## ZnYMgCa (F-43m)
SevenNet-l3i5 (machine-learned potential) results
lowest optical phonon frequency at Γ (imaginary shown as negative): 80.19 cm-1

## WNbTaSi6 (Fmm2), neutral Si vacancy (next to 3 Nb, 5 Si, 1 Ta and 1 W), 27-atom cell
DFT-HSE06 results
N(E) within ~0.4 eV of EF: 0.307 states/eV per atom